First-principles data

With r²SCAN+rVV10, we obtain for NaTlPaCl₆ (sodium thallium protactinium chloride) (P3̄1c) a shortest Pa–Cl distance of 2.65 Å, a shortest Na–Cl distance of 2.78 Å and a shortest Tl–Cl distance of 3.15 Å.
Calculations on Na3I2Br (I4/mmm) with r²SCAN+rVV10 yield a shortest Na–Br distance of 2.96 Å and a shortest Na–I distance of 3.11 Å.
Calculations on Zr₄N₃ (zirconium nitride) (I4/mmm) with r2SCAN meta-GGA yield a shortest Zr–N distance of 2.19 Å.
Calculations on La₂Pd₃Si (lanthanum palladium silicide) (Pmm2) with r2SCAN meta-GGA yield a shortest Pd–Si distance of 2.42 Å, a nearest-neighbour spacing d(Pd–Pd) of 2.71 Å and a shortest La–Pd distance of 3.10 Å.